We ran vdW-DF-cx on Hf2TaW6 (C2/m) (remark: doubtful: it includes the strain energy of another functional's geometry) and found that its formation enthalpy is 0.0 eV/atom.

When hexagonal Nb2Fe3Co (P6_3/mmc) (pressure: 12 GPa) is calculated with GAM, the DOS near E_F (about ±0.4 eV) is 1.200 states/eV per atom, the near-E_F spin polarization is -1.17 % and the maximum local spin moment is 2.420 μB.

When orthorhombic Ir3Pt4 (Imm2) is calculated with SevenNet-0 (machine-learned potential) (remark: without LO-TO splitting), the ω_max(Γ) is 140 cm-1.

When Pd7Cd (Fm-3m) (-2.4% biaxial strain in the (110) plane) is calculated with HSE06 hybrid DFT, the average volume per atom is 15 Å³ per atom.

We ran HSE06+BSE on Y3GaO6 (Cmc21) (+1% biaxial strain in the (001) plane) and found that its refractive index at λ = 589 nm from the Bethe–Salpeter equation is 2.049.

We ran PET-MAD-S 1.6 (machine-learned potential) on tetragonal ordered Sn0.2Si0.8 (I4_1/amd) and found that its C44 is 53.37 GPa, its Poisson's ratio from the Hill-averaged bulk and shear moduli is 0.260, its Vickers hardness (empirical model) is 6.492 GPa, its polycrystalline longitudinal elastic wave velocity v_l is 6.271 km s⁻¹, its polycrystalline shear wave velocity is 3.574 km s⁻¹ and its Debye temperature derived from elastic moduli is 417.1 K.

When orthorhombic CoPt2Ni5 (Cmmm) (lattice parameters set to CoFe2Ni5 values) is calculated with DFT (PBEsol), the DOS near E_F (about ±0.2 eV) is 1.286 states/eV per atom, the near-E_F spin polarization is -57.30 % and the maximum local spin moment is 1.566 μB.

We ran rVV10 on trigonal ordered NbS0.5Se0.5Te (P3m1) (P3m1-type order, 20% pairs of dissimilar atoms) and found that its calculated bandgap is 0.0 eV.

We ran r2SCAN-L on tetragonal WRu2Ga (P4/mmm) and found that its average volume per atom is 14 Å³ per atom.

We ran rSCAN on tetragonal ScSi2 (I4/mmm) and found that its DOS near E_F (about ±0.2 eV) is 0.908 states/eV per atom and its Fermi velocity averaged over the Fermi surface is 4.438 10⁵ m/s.

When Pd6AuCu (P4/mmm) is calculated with PET-MAD-S 1.6 (machine-learned potential), the formation enthalpy is -0.1 eV/atom.

When V3NiCo4Si4 (Pm) is calculated with DFT (PBEsol), the DOS near E_F (about ±0.4 eV) is 0.933 states/eV per atom, the near-E_F spin polarization is 3.41 % and the maximum local spin moment is 0.583 μB.

When orthorhombic TiNi2Si6 (Immm) (-1% isotropic strain within the (010) plane) is calculated with DFT (PBEsol), the average volume per atom is 14 Å³ per atom.

We ran WC on Li2GeTe3 (Cc) and found that its harmonic average of the effective mass of holes over crystal directions is 0.734 mₑ.

When Ta5Au3 (P4/mmm) is calculated with r2SCAN meta-GGA, the average volume per atom is 17 Å³ per atom.

We ran HSE06 hybrid DFT on tetragonal NbAu6Zn (P4/mmm) and found that its calculated bandgap is 0.0 eV.

Experiment gives BaGe2 (orthorhombic, Pnma) a band gap of 1.0 eV. We ran DFT (PBEsol) on trigonal BaGe2 (P-3m1) and found that its calculated bandgap is 0.0 eV.

When TaCo3Al2 (P4/mmm) is calculated with DFT (PBEsol), the average volume per atom is 12 Å³ per atom.

We ran DFT (PBEsol) on monoclinic K4AuCuAsP (Cm) and found that its average volume per atom is 27 Å³ per atom.

We ran r2SCAN meta-GGA on orthorhombic ordered Ga0.25Al0.75Sb0.25P0.25As0.5 (Imm2) (Imm2-type order, 100% pairs of dissimilar atoms) and found that its average volume per atom is 24 Å³ per atom.

When tetragonal SrCuIn3 (I4mm) is calculated with HSE06 hybrid DFT, the DOS near E_F (about ±0.2 eV) is 0.354 states/eV per atom.

We ran DFT (PBEsol) on WOs3 (Pmmn) and found that its bulk modulus B_0 is 401 GPa.

When rhombohedral CoCl3 (R-3) is calculated with rev-vdW-DF2, the average volume per atom is 20 Å³ per atom.

When CsNa2As (Pmmn) is calculated with HSE06 hybrid DFT, the lattice parameter a is 5.103 Å, the unit-cell edge length b is 7.116 Å, the c lattice constant is 7.491 Å, the volumetric mass density is 3.099 g/cm^3, the average nearest-neighbour interatomic distance is 3.206 Å and the d_min(Na–any atom) is 2.992 Å.

When Nb4Ru4CN3 (P-1) is calculated with HSE06 hybrid DFT, the DOS near E_F (about ±0.4 eV) is 0.335 states/eV per atom.

When Cd6S5Se (R3m) (at 0.5 GPa) is calculated with HSE06 hybrid DFT, the calculated bandgap is 1.8 eV.

When rhombohedral In2Al3AsBi4 (R3m) is calculated with r2SCAN-L, the average volume per atom is 33 Å³ per atom.

When MoSeTe (P-3m1) is calculated with rev-vdW-DF2, the calculated bandgap is 0.5 eV.

When trigonal Zr3Pt2NiGe3 (P3m1) is calculated with DSH+SOC, the calculated direct band gap is 1.575 eV.

When tetragonal Mg5RhZn (P4/mmm) is calculated with HSE06 hybrid DFT (remark: without LO-TO splitting), the ω_max(Γ) is 292 cm-1.

We ran DFT (PBEsol) on trigonal Ru3Rh2Co7 (P3m1) and found that its formation enthalpy is 0.1 eV/atom.

We ran r2SCAN meta-GGA on monoclinic Li3CrH6 (C2/m) (remark: doubtful) and found that its electron effective mass m* is 1.26 mₑ.